| formula | space group | system | functional | remark | result |
|---|---|---|---|---|---|
| In3Co3Ir3HfLu2 | No. 44 | - | optB88-vdW | not the ground state | N(E) within ~0.4 eV of EF 0.536 states/eV per atom; degree of spin polarisation around EF 12.94 %; maximum spin magnetic moment on a single atom 0.567 μ_B |
| CaSr2InO | P4/mmm | - | LDA | - | N(E) within ~0.4 eV of EF 0.523 states/eV per atom |
| PtRu | No. 164 | constrained to the RuNi lattice | MS-B86bl | - | N(E) within ~0.2 eV of EF 1.055 states/eV per atom; ⟨vF⟩ 4.228 10⁵ m/s |
| BaY2O4 | Fd-3m | - | EV93 | - | hole eff. mass (directional harmonic avg.) 1.511 m0 |
| BiAg2LiCl6 | No. 146 | - | PBEsol | without LO-TO splitting | highest phonon wavenumber at q = 0 (without LO–TO splitting) 250 1/cm |
| AlGa3La | No. 107 | - | r2SCAN | - | formation energy -0.53 eV per atom |
| IrRh2 | No. 71 | - | r2SCAN-L | doubtful: it includes the strain energy of another functional's geometry | formation energy -0.02 eV per atom |
| HgSc2SeTe3 | P1 | - | vdW-DF-cx | - | formation energy -0.81 eV per atom |
| B4As3P | Cm | - | LDA | - | ΔE_mix vs. P63mc BP and P63mc BAs 11.85 meV/atom |
| Ir7PdSi4 | No. 121 | - | r2SCAN | - | elastic constant C33 472.2 GPa; elastic constant C44 41.39 GPa; polycrystalline Poisson's ratio ν (Hill average) 0.372; polycrystalline longitudinal sound velocity 4.944 km s⁻¹; transverse sound velocity vt of the polycrystalline aggregate 2.231 km s⁻¹; θD^el 305.3 K |
| Zn2NbTi | No. 123 | - | PBEsol | - | θD^el 389.9 K |
| SrCaW2O8 | I-4 | - | AM05 | doubtful | me* 3.11 m0 |